Computed values

We ran mBEEF on the (100) surface of GaAlNAs [Pmn21] (3.5 Å film) and found that its E_vac − E_VBM is 5.87 eV. We ran r²SCAN on a neutral As monovacancy in B4P2AsSb [P-4m2] (32-atom supercell) and found that its average displacement of first-nearest-neighbor atoms away from the defect site is 0.251 Å and its displacement d_max of the most displaced host atom is 0.253 Å. We ran DFT-LDA on HfSnPtS6 [Cm] (remark: doubtful: it includes the strain energy of another functional's geometry) and found that its formation energy is -0.88 eV per atom. When neutral interstitial H in SrAgO2 [P4/mmm] (32-atom supercell) is calculated with r²SCAN, the DOS within ~0.4 eV of EF is 0.121 states/eV per atom. We ran HLE17 on the (010) surface of Mg5SSe4 [Immm] (5.4 Å film) and found that its E_vac − E_VBM is 6.74 eV. We ran HSE on Sn2GeSi2 [P-1] (remark: doubtful: the k-points may have missed a band edge, or a crossing of bands) and found that its calculated largest energy gap near the Fermi level is 0.413 eV and its calculated ε(lowest unoccupied) − ε(highest occupied) is 0.413 eV. We ran HSE on RbSb2 [C2/m] and found that its calculated E_gap is 0.90 eV. We ran GGA-PBEsol on a neutral P monovacancy (site 2 of 4) in Ga6P4AsSb [Pm] (relative to the pure elements, supercell of 24 atoms) and found that its formation enthalpy is 2.74 eV. We ran DFT-LDA on Br replacing O in cubic Sc2O3 [Ia-3] (1 in every 24 substituted) and found that its calculated largest energy gap near the Fermi level is 3.006 eV and its calculated ε(lowest unoccupied) − ε(highest occupied) is 0.378 eV. In experiments on undoped Sc2O3 (cubic, Ia-3), the band gap is 6.0 eV. When a neutral S monovacancy (6-fold site) in LiSbS2 [R-3] (relative to the pure elements, supercell of 48 atoms) is calculated with HSE (remark: doubtful: it includes the strain energy of another functional's geometry), the formation enthalpy is 1.50 eV. When neutral interstitial Zn in Cd2HgZn3Se6 [P3m1] (relative to the pure elements, supercell of 36 atoms) is calculated with MACE-MPA-0 (machine-learned potential), the formation enthalpy is 1.66 eV. When Mo substituting for Ta in TiTaCo2Al4 [Pmm2] (1 in 4) is calculated with AM05 (remark: doubtful: it includes the strain energy of another functional's geometry), the substitution energy is -0.18 eV.